Q: What does r2SCAN give for the Zn atom at the [11̄00]-axis symmetric tilt grain boundary on the (112̄3) plane of hcp Ru (replacing ruthenium 3.1 Å from the grain-boundary plane, one solute atom for every 0.83 nm²) (remark: this method missed its lab check)?
A: The E_seg relative to a substitutional site in bulk Ru (negative if bound) is -0.30 eV.

Task: estimate the r2SCAN result for Ti at the Ru(0001)/β-Si₃N₄(0001) coincidence interface (solute on the most compressed Ru site, one per 1.58 nm², 25:3 cell match, 30° rotation, Si₃N₄ strain 2.6% and 2.6%) (remark: not checked against measurements; an idealized interface, with no sites tried inside the Si3N4).
Answer: E_seg relative to a substitutional site in bulk Ru (negative if bound) -0.73 eV

Task: estimate the r2SCAN result for Si at the Ru(0001)/TiN(111) coincidence interface with N-terminated TiN (solute at an Ru site, 3.0 Å from the interface plane, 1.01 nm² of interface per solute atom, matching 16:13 surface unit cells, rotated 13.9°, TiN at 0.3% and 0.3% strain) (remark: not checked against measurements; an idealized interface, with no sites tried inside the TiN).
Answer: E_seg relative to a substitutional site in bulk Ru (negative if bound) -0.08 eV